Computed values

formula  symmetry  system  functional  result
MgLaCd<sub>2</sub>  R-3m  in the MgLaAg<sub>2</sub> lattice  DFT-r2SCAN  ρ × λ parallel to the c axis 12.73 10⁻¹⁶ Ω m²
YPd<sub>2</sub>ZnGa<sub>2</sub>  P-3m1  -  DFT-r2SCAN  ρ × λ parallel to the c axis 18.55 10⁻¹⁶ Ω m²
SrZn<sub>2</sub>GaGe  I4mm  -  DFT-r2SCAN  ρ × λ parallel to the c axis 31.33 10⁻¹⁶ Ω m²
LaRhP  I4<sub>1</sub>md  -  DFT-r2SCAN  ρ × λ parallel to the c axis 28.76 10⁻¹⁶ Ω m²
TiMg  P4/nmm  -  DFT-r2SCAN  ρ × λ parallel to the c axis 48.07 10⁻¹⁶ Ω m²
MgYCu2Si2  P-3m1  on the lattice of MgYPt2Si2  DFT-PBEsol  ρ × λ parallel to the c axis 11.57 10⁻¹⁶ Ω m²
AgPtPd<sub>2</sub>  P4/mmm  -  DFT-PBEsol  ρ × λ parallel to the c axis 5.970 10⁻¹⁶ Ω m²; Poisson's ratio (Hill) 0.357; longitudinal wave speed c<sub>L</sub> in a polycrystal 4.473 km s⁻¹; transverse sound velocity v<sub>t</sub> of the polycrystalline aggregate 2.109 km s⁻¹; Debye temperature derived from elastic moduli 286.0 K
CaAg3Ge  P4mm  -  DFT-r2SCAN  ρ × λ parallel to the c axis 14.09 10⁻¹⁶ Ω m²